Crystal & Space group & Case & Method & Remark & Result \\
\hline
COOH adsorbed on Mo(110) precovered with 1.1 PhMe per nm² & - & simulation cell of 1.75 nm² in the surface plane & optB88-vdW//rev-vdW-DF2 & the same calculation in rev-vdW-DF2 missed its lab check on clean surfaces & formation energy (against H2O(g), CH4(g) and H2(g)) 0.47 eV \\
CH$_{3}$C(O)O* on Pt(111) & - & - & optB88-vdW//rev-vdW-DF2 & the same calculation in rev-vdW-DF2 missed its lab check & formation energy (against CH4(g), H2O(g) and H2(g)) 1.86 eV \\
CH$_{2}$OH adsorbed on a (211) rhodium surface already carrying 1.7 ethylcyclopentadienyl ligands per square nanometer & - & simulation cell of 1.78 nm² in the surface plane & rev-vdW-DF2 & this method missed its lab check on clean surfaces & formation energy (against CH4(g), H2O(g) and H2(g)) 0.64 eV \\
near-interface Ga vacancy, HfO$_{2}$ on (0001) GaN & - & 0.9 Å into the GaN from interface 1, the Ga face, (0001), of GaN against HfO2, at a site bonded to 3 N + 1 O, Fermi level at the VBM of GaN, against α-Ga & HSE06 & one site in one model; includes a wider rearrangement of the stack; a hybrid's energy for a metal is a doubtful reference; not checked against measurements & formation energy (charge 0) 6.96 eV \\
low-density amorphous InGaZnO$_{4}$ (5.24 g/cm³) with one O atom replaced by F & - & in place of an O atom that was bonded to Ga at 1.86 and 1.90 Å and Zn at 2.03 and 2.27 Å, Fermi level at the bottom of the conduction band, with 1/2 F$_{2}$ and 1/2 O$_{2}$ as references & HSE06 (relaxed in HSE06) & a learned potential made the glass; not checked against measurements; one site in one model; includes a lasting rearrangement of the glass & formation energy (charge +1) -0.21 eV \\
Ru(cyclo[C(CH2CH2)CHCHCHCH])(EtCp) adsorbed on Al/Ru-terminated RuAl(110) & - & - & RPBE//rev-vdW-DF2 & the same calculation in rev-vdW-DF2 missed its lab check; an adsorbate's ring lies on the surface, and has nearly left its metal & formation energy (against Ru(s), CH4(g) and H2(g)) 16.66 eV \\
O_i near the Al$_{2}$SiO$_{5}$/GaN(0001) interface & - & 3.1 Å into the amorphous Al2SiO5 from interface 2, the N face, (000-1), of GaN against Al2SiO5, bonded to 1 Al + 1 O at charge +1, bonded to 1 Al + 1 Si at charge -2, Fermi level at the VBM of GaN, against O2 molecules & HSE06 & one site in one model; not checked against measurements & formation energy (charge +1) 0.54 eV; formation energy (charge 0) 0.83 eV \\
O_i near the SiO$_{2}$/4H-SiC interface on the polar c-plane faces & - & 0.3 Å into the 4H-SiC from interface 1, the Si face, (0001), of 4H-SiC against SiO2, bonded to 1 C + 1 Si at charge 0, bonded to 4 Si at charge -2, Fermi level at the VBM of 4H-SiC, against O2 molecules & r2SCAN & one site in one model; not checked against measurements & formation energy (charge 0) -0.77 eV \\
SiH$_{2}$Cl adsorbate on a tetragonal MoSi$_{2}$(112) slab with Si termination and a pre-existing Br adlayer of 6.5 atoms nm⁻² & - & simulation cell of 1.24 nm² in the surface plane & optB88-vdW//rev-vdW-DF2 & the same calculation in rev-vdW-DF2 missed its lab check on clean surfaces; the surface itself rearranges; the layer rearranges into a higher form than its reference, and a lower one may exist; the layer has a lower arrangement that the search missed & formation energy (against SiH4(g), HCl(g) and H2(g)) -0.93 eV \\
interstitial H near Si$_{3}$N$_{4}$-covered polar faces of GaN & - & 3.7 Å into the GaN from interface 1, the Ga face, (0001), of GaN against Si3N4, bonded to 1 N at charge +1, bonded to 2 Ga at charge -1, Fermi level at the VBM of GaN, against H2 molecules & HISS & one site in one model; the H stays a proton, with its electrons on the stack's own atoms; not checked against measurements & formation energy (charge 0) 2.55 eV \\
single O vacancy near where Al$_{2}$O$_{3}$ meets the As-terminated (001) face of In$_{0.5}$Ga$_{0.5}$As & - & 3.6 Å into the amorphous Al2O3 from interface 2, the lower As-terminated (001) face of In0.5Ga0.5As against Al2O3, at a site bonded to 3 Al, Fermi level at the VBM of In0.5Ga0.5As, against O2 molecules & HISS & one site in one model; includes a wider rearrangement of the stack; a lower structure may be missing; not checked against measurements & formation energy (charge +2) 4.63 eV \\
CH$_{2}$ on Si-terminated NiSi$_{2}$(111) with 5.2 preadsorbed CH$_{3}$ per nm² & - & simulation cell of 1.15 nm² in the surface plane & r2SCAN+rVV10//rev-vdW-DF2 & the same calculation in rev-vdW-DF2 missed its lab check on clean surfaces & formation energy (against CH4(g) and H2(g)) 1.12 eV; change in adsorption energy from the clean surface (positive if weaker) -0.01 eV \\
IrF2 adsorbed on Ir(100) & - & - & RPBE//rev-vdW-DF2 & the same calculation in rev-vdW-DF2 missed its lab check; some starts fell apart, so it may be short-lived & formation energy (against Ir(s), HF(g) and H2(g)) 0.67 eV \\
Ga-for-As substitution near the interface of pseudomorphic In$_{0.5}$Ga$_{0.5}$As on InP(001) & - & 1.0 Å into the In0.5Ga0.5As from interface 1, at a site bonded to 1 Ga + 3 In, Fermi level at the VBM of In0.5Ga0.5As, against α-Ga and grey As & HSE06 & one site in one model; a hybrid's energy for a metal is a doubtful reference; not checked against measurements & formation energy (charge -1) 2.65 eV; formation energy (charge -2) 3.51 eV \\
O interstitial in amorphous In-Ga-Zn-O (In:Ga:Zn = 4:2:3) & - & at a site where it rests at charge 0 as a peroxide ion, with O bonded to In at 2.14 Å, In at 2.25 Å, In at 2.34 Å, and O bonded to In at 2.15 Å, Fermi level at the conduction band minimum, against ½O2 & HISS & a learned potential made the glass; not checked against measurements, and a related check on crystals missed; one site in one model; includes a lasting rearrangement of the glass & formation energy (charge -2) -1.26 eV \\
interstitial H near the GeO$_{2}$/Ge(111) interface & - & 5.8 Å into the amorphous GeO2 from interface 1, bonded to 1 O at charge +1, bonded to 1 O at charge -1, Fermi level at the VBM of Ge, against H2 molecules & HSE06 & one site in one model; includes a wider rearrangement of the stack; the H stays a proton, with its electrons on the stack's own atoms; not checked against measurements & formation energy (charge -1) 1.52 eV \\
CHNHC on the Co/Si-terminated (110) surface of CoSi$_{2}$ & - & - & rev-vdW-DF2 & this method missed its lab check & formation energy (against CH4(g), NH3(g) and H2(g)) 2.98 eV \\
Ti(CH3)Cl adsorbed on Al-terminated Al3Ti(110) precovered with 5.7 Al(CH3) per nm² & - & 1.4 nm² cell & r2SCAN+rVV10//rev-vdW-DF2 & the same calculation in rev-vdW-DF2 missed its lab check on clean surfaces; the layer has a lower arrangement that the search missed; the search may have missed a lower arrangement of the layer & formation energy (against Ti(s), CH4(g), HCl(g) and H2(g)) -1.70 eV; change in adsorption energy from the clean surface (positive if weaker) 0.06 eV \\
Ni(cyclo[C(CHCH$_{3}$)CHCHCHCH]) adsorbate on the Al-terminated Ni$_{2}$Al$_{3}$(10$\bar{1}$1) slab & - & - & RPBE//rev-vdW-DF2 & the same calculation in rev-vdW-DF2 missed its lab check & formation energy (against Ni(s), CH4(g) and H2(g)) 6.57 eV \\
iridium monosilicide (IrSi) & Pnma & neutral silicon-site vacancy (VSi), chemical-potential range limited by precipitation of the pure elements or by vacancies forming spontaneously, without other compounds as competing phases & optB86b-vdW on r2SCAN geometries & not checked against measurements & formation energy (Ir-rich) 2.17 eV; formation energy (Si-rich) 3.47 eV \\
AlH(CH$_{3}$)_ad on the RhAl(110) facet terminated by both Al and Rh and already bearing CH$_{3}$ at a surface density of 7.9 nm⁻² & - & simulation cell of 1.01 nm² in the surface plane & r2SCAN+rVV10//rev-vdW-DF2 & the same calculation in rev-vdW-DF2 missed its lab check on clean surfaces; the surface itself rearranges; the layer rearranges into a higher form than its reference, and a lower one may exist & formation energy (against Al(s) and CH4(g)) -0.32 eV \\
O at an interstitial site near the interface between the MoS$_{2}$ monolayer and its amorphous Al$_{2}$O$_{3}$ overlayer & - & 0.4 Å into the monolayer MoS2 from interface 1, bonded to 1 S at charge 0, bonded to 2 Al + 1 H at charge -2, Fermi level at the VBM of monolayer MoS2, against O2 molecules & HSE06+D3(BJ) & one site in one model; the defect moves or rebonds away from this site; its depth differs with its charge; not checked against measurements & formation energy (charge -1) 2.86 eV; formation energy (charge -2) 4.23 eV \\
an O vacancy near the interface of HfO2/SiO2 on Si(001) (model 2) & - & 3.7 Å into the amorphous HfO2 from interface 3, the second interface of SiO2 with HfO2, at a site bonded to 3 Hf, Fermi level at the VBM of Si, against O2 molecules & HISS & one site in one model; a lower structure may be missing; not checked against measurements & formation energy (charge +2) 3.70 eV \\
interstitial H near the orthorhombic HfO$_{2}$(100)/amorphous Al$_{2}$O$_{3}$ interface & - & 3.5 Å into the amorphous Al2O3 from interface 1, bonded to 1 O at charge +1, bonded to 2 Al at charge -1, Fermi level at the VBM of orthorhombic HfO2, against H2 molecules & HSE06 & one site in one model; not checked against measurements & formation energy (charge 0) 2.55 eV; formation energy (charge -1) 5.01 eV \\
O interstitial at the SiO$_{2}$/Si$_{0.75}$Ge$_{0.25}$(001) interface (Si$_{0.75}$Ge$_{0.25}$ strained to Si) & - & 2.4 Å into the amorphous SiO2 from interface 1, bonded to 2 Si at charge 0, bonded to 2 Si at charge -2, Fermi level at the VBM of Si0.75Ge0.25, against O2 molecules & r2SCAN & one site in one model; the defect moves or rebonds away from this site; not checked against measurements & formation energy (charge 0) 1.23 eV \\
cyclo[CCHCHCHCHCH] adsorbed on Ru/Si-terminated CsCl-type RuSi(110) precovered with 12.3 Si per nm² & - & simulation cell of 0.97 nm² in the surface plane & r2SCAN+rVV10//rev-vdW-DF2 & the same calculation in rev-vdW-DF2 missed its lab check on clean surfaces; the surface itself rearranges & formation energy (against CH4(g) and H2(g)) 6.92 eV; change in adsorption energy from the clean surface (positive if weaker) -0.10 eV \\
Ta(N(CH3)2) adsorbed on Al-terminated Al3Ta(110) precovered with 17.2 Al per nm² & - & 1.4 nm² cell & RPBE//rev-vdW-DF2 & the same calculation in rev-vdW-DF2 missed its lab check on clean surfaces; the surface itself rearranges; an adsorbed state may be short-lived & formation energy (against Ta(s), CH4(g), NH3(g) and H2(g)) 2.79 eV; change in adsorption energy from the clean surface (positive if weaker) -0.13 eV \\
substitutional hafnium (Hf_In) near the interface in an amorphous HfO$_{2}$-on-In$_{3}$GaZn$_{2}$O$_{8}$ stack, both layers amorphous & - & 1.5 Å into the amorphous In3GaZn2O8 from interface 1, at a site bonded to 5 O, Fermi level at the VBM of amorphous In3GaZn2O8, against hcp Hf and tetragonal In & HISS & one site in one model; a hybrid's energy for a metal is a doubtful reference; not checked against measurements & formation energy (charge +1) -8.32 eV \\
silicon vacancy close to the Si(001)/Al$_{2}$O$_{3}$ interface & - & 4.6 Å into the Si from interface 2, the lower (001) face of Si against Al2O3, at a site bonded to 4 Si, Fermi level at the VBM of Si, against Si & HISS & one site in one model; a nearby site is lower; a lower state of another sort isn't counted; not converged with the cell's size; not checked against measurements & formation energy (charge -2) 6.42 eV \\
a Si vacancy near the interface of SiO2 on Si0.5Ge0.5(001) strained to Si & - & 0.6 Å into the amorphous SiO2 from interface 1, at a site bonded to 1 Ge + 2 O + 1 Si, Fermi level at the VBM of Si0.5Ge0.5, against Si & HISS & one site in one model; its rebonding leaves an atom further out short of a bond; not converged with the cell's size; not checked against measurements & formation energy (charge 0) 1.83 eV; formation energy (charge -1) 2.00 eV; formation energy (charge -2) 2.92 eV \\
O interstitial in amorphous In-Ga-Zn-O (In:Ga:Zn = 2:3:1) & - & site hosting a peroxo group at defect charge 0, one O neighboring Ga at 2.09 Å and In at 2.26 and 2.42 Å, its partner In at 2.18 and 2.28 Å, Fermi level at the bottom of the conduction band, with respect to 1/2 O$_{2}$ & HSE06 & a learned potential made the glass; not checked against measurements, and a related check on crystals missed; one site in one model; includes a lasting rearrangement of the glass & formation energy (charge -2) -1.52 eV \\
interstitial O in amorphous In-Ga oxide (In:Ga = 1:1) & - & at a site where it rests at charge 0 as a peroxide ion, with O bonded to Ga at 2.00 Å, In at 2.16 Å, and O bonded to In at 2.22 Å, In at 2.34 Å, In at 2.53 Å, Fermi level at the conduction band minimum, against ½O2 & r2SCAN & a learned potential made the glass; not checked against measurements, and a related check on crystals missed; one site in one model; includes a lasting rearrangement of the glass & formation energy (charge -2) -1.27 eV \\